Simulation summary

MoVS4 [P-3m1] by DFT (LDA) → mean density of states in a window of roughly ±0.4 eV centred on E_F 0.361 states/eV per atom, spin polarisation in the vicinity of the Fermi level -7.75 %, max. atomic spin moment m_s 0.395 μB
BaFe2HfO6 [R-3c, no. 167] by PBE+U → net magnetic moment μ 0.00 μ_B/atom
TiPSe3, sheet by DFT (LDA) (remark: doubtful: it includes the strain energy of another functional's geometry) → enthalpy of formation -0.53 eV per atom
InGa2Al2Sb5 [R3m, no. 160] by PET-MAD-S 1.6 (machine-learned potential) → incompressibility 48 GPa